Calculated properties

* monoclinic hafnium dioxide, molybdenum on the hafnium site (MoHf), charge -1, spin 3/2, about C1 symmetry, nucleus: Mo with 6 O at 2.02 to 2.24 Å, part of the defect and with the most spin: DD-PBE0 on HSE06 geometries (remark: transition-metal guests' couplings missed their lab check; the orbital term is left out, and may be large) isotropic ⁹⁵Mo hyperfine coupling a 94.5 MHz, axial ⁹⁵Mo hyperfine coupling b (A∥ = a + 2b) -2.15 MHz